Calculated properties

When monoclinic Y2VMoSi2C (Cm, No. 8) is calculated with r²SCAN, the shear modulus is 81.3 GPa, the Young's modulus is 204 GPa, the Poisson ratio is 0.25, the density is 5.43 g/cm³, the hydrostatic bulk modulus is 138 GPa and the universal anisotropy index is 0.53. When rhombohedral Hf4PdC3 (R-3m, No. 166) is calculated with r²SCAN, the interband ε2 (3 eV) is 9.6 and the interband ε2 (5 eV) is 8.2. We ran r2SCAN+rVV10 on rhombohedral GaGeS (R-3m, No. 166) and found that its electrons per atom (filled shells, Ga 4s) is 1.1, its band centre from the valence band top (filled shells, Ga 4s) is -7.83 eV, its electrons per atom (filled shells, Ga 4p) is 1.7, its electrons per atom (filled shells, Ge 4s) is 1.2, its band centre from the valence band top (filled shells, Ge 4s) is -9.34 eV and its electrons per atom (filled shells, Ge 4p) is 2.8. When hexagonal Ca2NbIr3 (P6_3/mmc, No. 194) is calculated with r²SCAN, the interband ε2 (0.5 eV) is 50, the interband ε2 (0.75 eV) is 31, the interband ε2 (1 eV) is 33, the interband ε2 (1.25 eV) is 35, the interband ε2 (1.5 eV) is 27 and the interband ε2 (2 eV) is 23. We ran r²SCAN on monoclinic Eu5Ru2O12 (C2/m, No. 12) and found that its electron mass (at 9° from [101]) is 19 m_e and its electron mass (along b) is 29 m_e. We ran r²SCAN on monoclinic BaIr4S8 (C2/m, No. 12) and found that its mean Bader charge (Ba) is 1.48 e, its mean Bader charge (Ir) is 0.61 e and its mean Bader charge (S) is -0.49 e. When trigonal AgIn2Sn (P-3m1, No. 164) is calculated with r²SCAN, the permittivity at 633 nm (ε1) is -26 and the permittivity at 633 nm (ε2) is 15. When rhombohedral PaOSeI (R3m, No. 160) is calculated with r2SCAN+rVV10, the mean Bader charge (Pa) is 2.48 e, the mean Bader charge (O) is -1.22 e, the mean Bader charge (Se) is -0.81 e and the mean Bader charge (I) is -0.46 e. When tetragonal LaNi2Ge2 (I4/mmm, No. 139) is calculated with r²SCAN, the mean Bader charge (La) is 1.55 e, the mean Bader charge (Ni) is -0.32 e and the mean Bader charge (Ge) is -0.46 e. We ran r²SCAN on SrCaPd5Ge2 (P4/mmm) and found that its resistivity times mean free path along worst axis is 17.3 ×10⁻¹⁶ Ω m². When triclinic Ca4MnN4 (P-1, No. 2) is calculated with r²SCAN, the elastic constant (C44) is 45.9 GPa, the elastic constant (C55) is 41.3 GPa, the elastic constant (C66) is 52.3 GPa, the elastic constant (C14) is -5.2 GPa, the elastic constant (C15) is 5.4 GPa and the elastic constant (C16) is -14.7 GPa. When SrGdCoO4 (I4mm) is calculated with r2SCAN+U, the nearest neighbours (Co–O) is 1.89 Å, the nearest neighbours (Gd–O) is 2.30 Å and the nearest neighbours (Sr–O) is 2.38 Å.